Calculated properties

zinc-blende SiGe, (110) slab, 15.8 Å film, hydrogen-capped by PBE+rVV10L (remark: doubtful: it includes the strain energy of another functional's geometry) → surface formation energy with respect to the bulk and H2 molecules 0.345 J m-2
hexagonal-diamond Ge, (11-20) slab, 8.1 Å film, hydrogen-capped by PBE → surface formation energy with respect to the bulk and H2 molecules 0.330 J m-2